gaseous Ge2H4⁻, doublet, anion of: digermene / ωB97X-D3(BJ) / Hirshfeld charge on each GeH$_2$ group -0.50 e / Hirshfeld spin density on each GeH$_2$ group 0.50